We ran DFT-r2SCAN on CaRh6GeSb3 (P-6m2, no. 187) and found that its bulk modulus is 166 GPa.
When Ni2NbAl (Fm-3m) is calculated with DFT-r2SCAN, the bulk modulus is 199 GPa.